Simulation summary

Compound, System, Functional, Remark, Initial-state Bader charge of Mo (no core hole) [e], "QTAIM charge of Mo in the presence of the core hole, including the hole's charge [e]"
clean Mo(110), "surface Mo atom (bonded to H and 10 Mo, and to Si of the adsorbate; 0.1 Å above the adsorbate-free surface's top heavy atom; one of 2 alike) beside intact adsorbed SiH3(NiPr2), adsorption density 0.89 nm⁻²", r2SCAN on r2SCAN+rVV10 geometries, "at best metastable, as a reacted form is lower", 0.13, -0.35